Calculations on orthorhombic ZrTi3Si4 (space group Cmc2_1, orthorhombic) with r²SCAN yield a mean density of states in a window of roughly ±0.4 eV centred on E_F of 0.361 states/eV per atom. With PBE+rVV10L, we obtain for HfZrTi2Se8 (space group Pmm2) (remark: doubtful: the average over energy may be far from the value at the Fermi level itself, and can even change the other way) a mean density of states in a window of roughly ±0.4 eV centred on E_F of 0.340 states/eV per atom.